[r2SCAN] Li3AgBi4Zr2O8Se4 (space group C222): formation energy from the elements = -1.75 eV atom⁻¹
[r2SCAN] Ca5 Pd2 (space group #15), (001) facet, 11.3 Å slab: density of states within about 0.2 eV of the Fermi energy = 0.593 states/eV per atom
[PBEsol+SOC] NaCl-type TmS, (001) facet, 5.5 Å slab: work function Φ = 2.39 eV
[LDA] NaAg2AsO4 (space group I-42m), (100) surface, 7.4 Å film: electron affinity χ = 5.57 eV
[PBEsol] Nb6Mn7 (space group R-3m), (10-11) surface, 12.4 Å film: work function Φ = 4.12 eV
[HSE06] Ag1 Al1 S1 Se1 (space group #24): average distance between Se and its 4 nearest neighbours = 2.526 Å
[r2SCAN] Hf5Ge3 (space group P63/mcm), Ru substituting for Hf (15-fold site), 1 in 20: substitutional energy = 1.76 eV
[PBEsol] B12 Np1 (space group #225), (001) facet, 7.4 Å slab: density of states within about 0.2 eV of the Fermi energy = 0.608 states/eV per atom, spin polarization around the Fermi energy = 31.10 %
[PBEsol] VIr8 (space group I4/mmm): density of states within about 0.2 eV of the Fermi energy = 0.837 states/eV per atom, isotropic shear modulus μ (Hill approximation) = 230.8 GPa, E_Hill = 573.5 GPa, elastic constant C11 = 701.4 GPa, elastic constant C12 = 150.2 GPa, elastic constant C13 = 259.4 GPa
[BEEF-vdW] H2Cu3O2F4 (space group P21/c), Cl substituting for O, 1 in 8 (remark: not the ground state; doubtful: it includes the strain energy of another functional's geometry): substitutional energy = 1.40 eV
[HSE06+D3(BJ)] Se3 Te1 Zr2 (space group #31): computed energy band gap = 0.48 eV
[r2SCAN] Cd1 Pb3 S2 Te2 (space group #6): unit-cell parameter a = 7.518 Å, length of lattice vector b = 4.340 Å, unit-cell edge length c = 7.576 Å, lattice angle β of the conventional cell = 108.8 °